{"formula": "a-InGaZnO₄ (low density, 4.75 g/cc)", "case": "O atom (bonded to 2 In, 1 Ga and 1 Zn; 3.88 Å from the defect) at interstitial H (charge +1; as a hydroxyl; nearest metals In at 2.7 Å, In at 2.8 Å, Zn at 2.9 Å, In at 3.2 Å and In at 3.6 Å)", "xc": "r2SCAN", "remark": "not checked against measurements; a learned potential made the glass; includes a lasting rearrangement of the glass; without the cell's charged background, about 0.2 eV higher per unit of positive charge; with the core hole its sign may differ", "O 1s binding energy shift in the initial-state approximation, relative to the O mean in the pristine film [eV]": 0.58, "O 1s binding energy shift without final-state effects, relative to the same atom in the absence of the defect [eV]": 0.02}